Calculated properties

GGA-PBEsol gives a (100)-oriented surface of NiPt [C2/m] (thickness t = 8.7 Å) (remark: doubtful: it includes the strain energy of another functional's geometry) a surface formation energy of 2.34 J/m^2. WC predicts that a (11-20)-oriented surface of ordered ZnS0.5Te0.5 [R3m] (thickness t = 4.0 Å) has a conduction band minimum below the vacuum level of 2.83 eV. PBE0@PBE predicts that a neutral Se-on-Zn antisite in MgZnSe2 [P3m1] (under -0.8% of biaxial strain in the (0001) plane, 36-atom cell) has a computed max. energy gap near EF of 2.703 eV and a computed occupied-unoccupied gap of 2.703 eV. GGA-PBE predicts that ordered Sn1.5Ge1.5P4 [P-6] (remark: doubtful: it includes the strain energy of another functional's geometry) has a ΔEf of 0.11 eV per atom.